When a 2D slab of Hf2ZrSe4Te2 (Cm) (1 layer thick) is calculated with DFT (LDA) (remark: doubtful: it includes the strain energy of another functional's geometry), the enthalpy of formation is -1.11 eV/atom.